Rb3Ba5Ni4Ir4O24 (P-6m2) was studied in r²SCAN, where its formation enthalpy equals -1.63 eV/atom.
Mg3B20 (R3m) was studied in r²SCAN, where its formation enthalpy equals 0.00 eV/atom.
Within r2SCAN+U, AlCr4SiS8 (P21) is found to have a formation enthalpy of -0.89 eV/atom.
Within r²SCAN, ytterbium disilicate (Yb2Si2O7) (C2/m) is found to have a formation enthalpy of -3.30 eV/atom.
NbAsS5 (P-1) was studied in r2SCAN+rVV10, where its formation enthalpy equals -0.57 eV/atom.
Cr2InAs3 (P3) was studied in r2SCAN+rVV10, where its formation enthalpy equals -0.19 eV/atom.
Within r²SCAN, Sm2MgS4 (Fd-3m) is found to have a formation enthalpy of -2.14 eV/atom.
Co(IO3)4 (P21) was studied in r2SCAN+U, where its formation enthalpy equals -0.37 eV/atom.
Ba2Ru2ZnSb4 (I4/mmm) was studied in r²SCAN, where its formation enthalpy equals -0.41 eV/atom.
CuWF8 (P63/mmc) was studied in r2SCAN+rVV10, where its formation enthalpy equals -2.34 eV/atom.
SrW4Ge (Pmma) was studied in r²SCAN, where its formation enthalpy equals -0.13 eV/atom.
PAt3O4 (P4/nmm) was studied in r2SCAN+rVV10, where its formation enthalpy equals -1.06 eV/atom.
HgAuBr3 (Cm) was studied in r2SCAN+rVV10, where its formation enthalpy equals -0.29 eV/atom.
InAlTeS (P3m1) was studied in optB86b-vdW, where its formation enthalpy equals -0.42 eV/atom.
SnMoO5 (Pbcn) was studied in r2SCAN+rVV10, where its formation enthalpy equals -1.98 eV/atom.
MgGeBi2 (P3m1) was studied in r2SCAN+rVV10, where its formation enthalpy equals -0.02 eV/atom.
PtSb4Si4Te11 (P1) was studied in r2SCAN+rVV10, where its formation enthalpy equals -0.12 eV/atom.
Within r2SCAN+U, MnFe2F8 (Cmmm) is found to have a formation enthalpy of -2.70 eV/atom.
Within r2SCAN+rVV10, SnNbO3 (R3m) is found to have a formation enthalpy of -2.11 eV/atom.
Within r²SCAN, LiPd6In2B (Fm-3m) is found to have a formation enthalpy of -0.25 eV/atom.
Ra3BaBi2O9 (P-1) (no spin) was studied in r²SCAN, where its formation enthalpy equals -2.10 eV/atom.
Co3Si5 (C2/m) was studied in r²SCAN, where its formation enthalpy equals -0.40 eV/atom.
Cr2MoO7 (Cm) was studied in r²SCAN, where its formation enthalpy equals -2.02 eV/atom.
Within r²SCAN, Sr3BiO5 (Pm) is found to have a formation enthalpy of -2.41 eV/atom.